First-principles data

r²SCAN+rVV10 run on shorted capacitor of tetragonal (P42/nmc) Hf0.5Zr0.5O2 (100) between O-ended IrO2(100) electrodes, 8 cation planes thick, ordered alloy, clamped to the polar phase's lattice, pseudocubic indices, fourfold axis in the plane along the polar phase's long axis, rutile IrO2 strained to fit the film, abrupt single-domain model (remark: not checked against measurements) finished: lowest eigenvalue of the in-plane strain tensor of the electrode matched to the film (tension positive) = -4.7 %, major principal strain imposed on the electrode to fit the film (positive in tension) = -2.9 %
r²SCAN+rVV10 run on a shorted capacitor of monoclinic (P21/c) Hf0.5Zr0.5O2 (001) between RuAl(110) electrodes, 8 cation planes thick, ordered alloy, clamped to the polar phase's lattice, twofold axis a along the polar phase's long axis, CsCl-type RuAl strained to fit the film, abrupt single-domain model (remark: not checked against measurements) finished: lowest eigenvalue of the in-plane strain tensor of the electrode matched to the film (tension positive) = 1.6 %, major principal strain imposed on the electrode to fit the film (positive in tension) = 3.4 %
r²SCAN+rVV10 run on (0001)-oriented wurtzite Al0.86B0.14N between short-circuited vanadium-terminated VN(111) electrodes, single-domain film of 8 cation layers, zigzag-chain ordering of the minority cation, NaCl-type VN coherently strained to the film (remark: not checked against measurements) finished: lowest eigenvalue of the in-plane strain tensor of the electrode matched to the film (tension positive) = 4.5 %, major principal strain imposed on the electrode to fit the film (positive in tension) = 4.8 %
r²SCAN+rVV10 run on a shorted capacitor of wurtzite Zn0.67Mg0.33O (0001) between C-ended TiC(111) electrodes, 8 cation planes thick, ordered alloy with zigzag chains of the rarer cation, rock-salt TiC strained to fit the film, single domain (remark: not checked against measurements) finished: lowest eigenvalue of the in-plane strain tensor of the electrode matched to the film (tension positive) = 6.0 %, major principal strain imposed on the electrode to fit the film (positive in tension) = 6.1 %